According to ωB97M-V with measured sublimation enthalpies and rev-vdW-DF2's formation energy of the solid, the gas-to-solid reaction forming one NiSi2(s) from Ni(CH2CHCH2)2(g) and 14/15 Si3H8(g), with 4/5 SiH3CH2CHCH2(g), 9/5 C2H4(g) and 29/15 H2(g) as by-products (remark: this method missed its lab check) has a reaction enthalpy at 298 K of -3.05 eV.
According to ωB97M(2) with measured sublimation enthalpies, the reaction Co(iPr-amd)2(g) + 2 Al(CH3)3(g) → Co(s) + 2 Al(iPr-amd)(CH3)2(g) + 1/2 CH3CH2CH3(g) + 1/2 CH4(g) (iPr-amd: N,N'-diisopropylacetamidinate) (remark: the same calculation in ωB97M-V missed its lab check) has a reaction enthalpy at 298 K of -4.45 eV.
At the CCSD(T) with measured sublimation enthalpies level, the reaction Ir(hfac)(CO)2(g) + 5/2 O3(g) → Ir(s) + CF3CHO(g) + 3/2 CF2O(g) + 1/2 CO2(g) + 3 CO(g) + 5/2 O2(g) (hfac: hexafluoroacetylacetonate) shows a reaction enthalpy at 298 K of -7.17 eV.
According to ωB97M-V with measured sublimation enthalpies and rev-vdW-DF2's formation energy of the solid, the reaction Cu(hfac)(cod)(g) + [Al(N(CH3)2)3]2(g) → CuAl(s) + Al(N(CH3)2)2(hfac)(g) + cod(g) + 4 CH3NCH2(g) + 2 H2(g) (cod: 1,5-cyclooctadiene, hfac: hexafluoroacetylacetonate) (remark: this method missed its lab check) has a reaction enthalpy at 298 K of 5.46 eV.
According to ωB97M(2) with measured sublimation enthalpies and rev-vdW-DF2's formation energy of the solid, the reaction Sc(Me-amd)Cp2(g) + 25/4 [AlH(CH3)2]2(g) → Al3Sc(s) + 2 AlCp(g) + 15/2 Al(CH3)3(g) + C2H4(g) + 2 HCN(g) + 13/2 H2(g) + 5/2 CH4(g) (Me-amd: N,N'-dimethylacetamidinate) (remark: the same calculation in ωB97M-V missed its lab check) has a reaction enthalpy at 298 K of 9.47 eV.
According to ωB97M(2) with measured sublimation enthalpies, the reaction WO2Cl2(g) + 3/2 Si2H6(g) → W(s) + SiCl2(g) + 2 SiO(g) + 9/2 H2(g) (remark: the same calculation in ωB97M-V missed its lab check) has a reaction enthalpy at 298 K of 2.90 eV.
At the ωB97M(2) with measured sublimation enthalpies level, the reaction 1/2 Al(CH3)3(g) + NiCl2(g) → Ni(s) + 1/2 Al(CH3)Cl2(g) + CH3Cl(g) (remark: the same calculation in ωB97M-V missed its lab check) shows a reaction enthalpy at 298 K of -1.85 eV.
According to ωB97M(2) with measured sublimation enthalpies and rev-vdW-DF2's formation energy of the solid, the reaction 31 Ni(Me-amd)2(g) + 12 SiHCl3(g) → Ni31Si12(s) + 62 CH3NC(CH3)NCH2(g) + 19 H2(g) + 36 HCl(g) (Me-amd: N,N'-dimethylacetamidinate) (remark: the same calculation in ωB97M-V missed its lab check) has a reaction enthalpy at 298 K of 76.70 eV.
According to ωB97M(2) with measured sublimation enthalpies and rev-vdW-DF2's formation energy of the solid, the reaction NiCp(NO)(g) + 5/2 SiH2I2(g) → NiSi(s) + cyclo[CH(SiI3)CHCHCHCH](g) + 1/2 SiI2(g) + 1/2 I2(g) + NH3(g) + H2O(g) (remark: the same calculation in ωB97M-V missed its lab check) has a reaction enthalpy at 298 K of -2.69 eV.
According to ωB97M-V with measured sublimation enthalpies and rev-vdW-DF2's formation energy of the solid, TiI4(g) + 2 SiH3N(CH3)2(g) → TiSi(s) + SiI4(g) + 2 HN(CH3)2(g) + 2 H2(g) (remark: this method missed its lab check) has a reaction enthalpy at 298 K of -0.46 eV.
At the ωB97M(2) with measured sublimation enthalpies and rev-vdW-DF2's formation energy of the solid level, the reaction Ni(dmap)2(g) + AlH3(N(CH3)3)(g) → NiAl(s) + 2 CH3N(CH3)CH2C(CH3)O(g) + N(CH3)3(g) + 5/2 H2(g) (dmap: 1-dimethylamino-2-propoxide) (remark: the same calculation in ωB97M-V missed its lab check) shows a reaction enthalpy at 298 K of 0.50 eV.
According to ωB97M(2) with measured sublimation enthalpies, the reaction 1/3 [CuCl]3(g) + 1/2 SiH4(g) → Cu(s) + 1/2 SiCl2(g) + H2(g) (remark: the same calculation in ωB97M-V missed its lab check) has a reaction enthalpy at 298 K of 0.10 eV.
According to CCSD(T) with measured sublimation enthalpies, the reaction 1/2 [RuCl2(CO)3]2(g) + Zn(C2H5)2(g) → Ru(s) + ZnCl2(g) + C2H4(g) + C2H6(g) + 3 CO(g) has a reaction enthalpy at 298 K of 0.59 eV.
According to CCSD(T) with measured sublimation enthalpies and rev-vdW-DF2's formation energy of the solid, the reaction 2 Ni(CH2CHCH2)2(g) + 13/2 [AlH(CH3)2]2(g) → Ni2Al3(s) + 4 Al(CH2CHCH2)(CH3)2(g) + 6 Al(CH3)3(g) + 13/2 H2(g) has a reaction enthalpy at 298 K of 0.02 eV.
According to ωB97M-V with measured sublimation enthalpies and rev-vdW-DF2's formation energy of the solid, the reaction Ti(CH3)Cl3(g) + Si2H6(g) → TiSi2(s) + H2(g) + CH4(g) + 3 HCl(g) (remark: this method missed its lab check) has a reaction enthalpy at 298 K of -0.09 eV.
At the ωB97M-V with measured sublimation enthalpies and rev-vdW-DF2's formation energy of the solid level, the reaction 3/2 [Cu(Me-amd)]2(g) + 3 [Al(CH3)2Cl]2(g) → Cu3Al(s) + 3 Al(Me-amd)Cl2(g) + 2 Al(CH3)3(g) + 6 CH3(g) (Me-amd: N,N'-dimethylacetamidinate) (remark: this method missed its lab check) shows a reaction enthalpy at 298 K of 7.84 eV.